With HISS, we obtain for a sheet of InGaSTe in R3m (3 layers) (remark: doubtful) an EA of 5.26 eV.
Calculations on a (010) surface slab of Ga1 Na1 O2 (roughly 7 Å in thickness, outermost Na sites occupied by Ag) with hybrid DFT (HSE06) yield an EA of 4.33 eV.